Calculated properties

LAK + Boltzmann transport gives hcp Ru(10-11) with a flat, clean surface (cut with its top layer 1.71 Å above the next, primitive surface cell) (remark: the same calculation in r2SCAN missed its lab check) a diffuse scattering fraction 1 - p (0 for specular scattering) of 0.433, a direction-averaged (ρ − ρ_bulk)·d per surface of a thick film of 3.89 μΩ cm nm, a surface-scattering contribution to the resistivity–thickness product per surface, thick-film limit, current along [1-210] of 3.66 μΩ cm nm, a surface-scattering contribution to the resistivity–thickness product per surface, thick-film limit, current along [10-1-2] of 4.12 μΩ cm nm, an unrelaxed 1 − p, with p the Fuchs specularity parameter (0 for specular reflection) of 0.471 and an excess resistivity × film thickness per surface, thick-film limit, assuming completely diffuse surface scattering of 8.99 μΩ cm nm.